Computed values

1. CH3Cl adsorbed on Si-terminated C54-TiSi2(111): optB88-vdW//rev-vdW-DF2 (remark: the same calculation in rev-vdW-DF2 missed its lab check) chemisorption or physisorption energy (negative if bound) -0.34 eV, formation energy (gas-phase references: CH$_4$, HCl, H$_2$) 0.49 eV
2. gaseous WCl5(NCMe), name: (acetonitrile)pentachlorotungsten: ωB97X-D3(BJ) shortest center-to-ligand W-Cl distance 2.249 Å, longest W–Cl distance from the central atom to a ligand 2.318 Å, d(W–N) 2.214 Å, narrowest Cl–W–Cl angle 90 deg, maximum bond angle θ(Cl-W-Cl) 176 deg, smallest ∠(Cl–W–N) 81 deg
3. SiHBr$_2$⁺ formation from gaseous SiHBr$_2$I⁺ by neutral loss of I: ωB97M-V//ωB97X-D3(BJ) (remark: not checked against measurements) ΔE$_{diss}$(0 K) 0.92 eV
4. amorphous InGaZnO$_4$ (a-InGaZnO$_4$), O atom (bonded to 2 In and 1 Ga; 3.77 Å from the defect) (the higher in coupling of 2 such) at interstitial H (charge +1; as a hydroxyl; nearest metals Ga at 2.3 Å, In at 2.7 Å, In at 2.8 Å, Ga at 2.8 Å and In at 3.0 Å): r2SCAN (remark: such values missed their lab check; a learned potential made the glass) C_Q (e²qQ/h) of ¹⁷O 5.85 MHz, η$_Q$ 0.73
5. amorphous In-Zn oxide (In:Zn = 1:3), O atom (of a hydroxyl; neighbours Zn at 1.97 Å (which has 4 O), Zn at 2.07 Å (4 O), Zn at 2.15 Å (4 O); H at 1.006 Å; 1.01 Å from the defect) at interstitial H (charge +1; as a hydroxyl; nearest metals Zn at 2.4 Å, Zn at 2.5 Å, Zn at 2.6 Å, In at 2.7 Å and Zn at 2.8 Å): LAK ΔSCF on r2SCAN geometries (remark: a learned potential made the glass; includes a lasting rearrangement of the glass; without the cell's charged background, about 0.2 eV higher per unit of positive charge) O 1s BE shift vs. mean O BE of the defect-free film 1.67 eV
6. Si(111), with one CH3 on each top Si atom, recoil ejection of Si(CH3) from the surface, 1.15 nm² cell, 0 K, one simulation of a 8.971 eV kick along the outward normal to the whole Si(CH$_3$) unit, which is anchored by 3 Si-Si bonds and whose Si sits 2.30 Å below the top atom: r2SCAN molecular dynamics peak restoring force F$_{max}$ on Si(CH$_3$) 4.89 eV/Å, Δz(Si(CH$_3$)) at peak force 1.17 Å, polar emission angle of Si(CH$_3$) on clearing the surface 1 deg, lateral kinetic energy of Si(CH$_3$) as it clears the surface 0.00 eV, internal kinetic energy E$_{kin}$,int of Si(CH$_3$) on clearing the surface 0.17 eV, slab kinetic energy as Si(CH$_3$) clears the surface 1.14 eV
7. organosilicate glass (SiCOH) with 25% of the bridging O atoms replaced by CH$_2$ (Si$_{32}$C$_{16}$O$_{48}$H$_{32}$ supercell), one H2 molecule, energetically preferred site in one glass model, centered 2.55 Å from the nearest atom of the unperturbed network, closest approach H–H at 2.56 Å: r2SCAN on r2SCAN+rVV10 geometries (remark: not checked against measurements; the glass is a bond-switching model) insertion energy (from the gas phase, negative when bound) -0.03 eV
8. amorphous mixed oxide of indium, gallium and zinc in the atomic proportions 2:3:1, H atom (neighbours In at 1.79 Å (which has 4 O), In at 2.06 Å (5 O); nearest O at 2.49 and 2.63 Å) at interstitial H (charge -1; as H on metal; nearest metals In at 1.8 Å, In at 2.1 Å, Ga at 2.9 Å, In at 3.0 Å and Ga at 3.4 Å): LAK on r2SCAN geometries (remark: such values missed their lab check, which had only other elements; a learned potential made the glass; usually not the lowest form at this charge) ²H quadrupole coupling constant C_Q 0.067 MHz, η$_Q$ 0.09
9. wurtzite AlN [P6$_3$mc], complex of a C-on-N substitution and a missing N atom, charge -1, spin 1/2, about Cs symmetry, nucleus: N with 4 Al at 1.87 to 1.89 Å, 4.49 Å from the atom with the most spin: r2SCAN on HSE06 geometries (remark: in a test radical the isotropic part was over 25% off the all-electron value) isotropic hyperfine parameter A$_{iso}$ of ¹⁴N 27.0 MHz, b(¹⁴N) in A∥ = a + 2b 2.56 MHz
10. ScAl [Pm-3m], Al on Sc's site: r2SCAN + dilute-defect thermodynamics (remark: not checked against measurements) effective formation energy at 300 °C in the stoichiometric crystal 1.13 eV, apparent defect formation energy at 300 °C, 0.2 at.% excess Al 0.00 eV, apparent defect formation energy at 300 °C, 0.2 at.% excess Sc 1.95 eV
11. HfO$_2$ [P4$_2$/nmc], N-on-O substitution: HSE06 (remark: a charge may not be stable; the host's gap may be too narrow; not checked against measurements) (+4/+3) transition level above the valence band 1.95 eV, (+4/+3) transition level below the conduction band 4.36 eV
12. alpha-Al2O3 [R-3c], Rh on Al's site, neutral, 1e20 defects/cm³: PBEsol (partly with r2SCAN force constants) + T-matrix and Boltzmann transport (remark: the same calculation in r2SCAN missed its lab check) average rate of phonon scattering by defects at 2 THz from bond-stiffness changes alone 0.22 ns⁻¹, average rate of phonon scattering by defects at 3 THz from bond-stiffness changes alone 1.1 ns⁻¹, average rate of phonon scattering by defects at 4 THz from bond-stiffness changes alone 3.7 ns⁻¹, average rate of phonon scattering by defects at 6 THz from bond-stiffness changes alone 19 ns⁻¹, average rate of phonon scattering by defects at 8 THz from bond-stiffness changes alone 33 ns⁻¹, average rate of phonon scattering by defects at 12 THz from bond-stiffness changes alone 75 ns⁻¹
13. V_O defect in the interface region of a-HfO$_2$ on a-InGaZn$_4$O$_7$, 0.8 Å into the amorphous HfO2 from interface 2, total charge 0, reaction: the O vacancy + H2 → 2 H on its cations: r2SCAN + harmonic transition-state theory (remark: one path at one site in one model; only H's modes are counted, with one too many at the saddle; no tunnelling; not checked against measurements) k$_H$/k$_D$ for the reverse reaction at 125 °C 1.5, k$_H$/k$_D$ for the reverse reaction at 400 °C 1.2
14. a shorted capacitor of polar (Pca21) ZrO2 (001) between Al(111) electrodes, 8 cation planes thick, fcc Al strained to fit the film, abrupt single-domain model, polarization counted from cubic fluorite: r2SCAN+rVV10 (remark: not checked against measurements) mean out-of-plane polar cation–anion displacement δ$_z$ in the bulk crystal 0.29 Å
15. isolated Li⁰–Zn⁰ atom pair, vs. E$_{cm}$, classical scattering on the repulsive part of V(r), lowest state found: scalar-relativistic MP2 (remark: not checked against measurements) transport cross-section σ$_{tr}$ at E = 100 eV 1.58 Å², transport cross-section σ$_{tr}$ at E = 300 eV 0.794 Å², transport cross-section σ$_{tr}$ at E = 1000 eV 0.315 Å², transport cross-section σ$_{tr}$ at E = 3000 eV 0.122 Å²
16. tetragonal (P42/nmc) ZrO$_2$ doped with 6.25 at.% Te (cation basis), cell and ions relaxed to zero stress, single Zr$_{30}$Te$_2$O$_{64}$ SQS cell: PBEsol (remark: not checked against measurements) orientationally averaged ε$_∞$ 5.77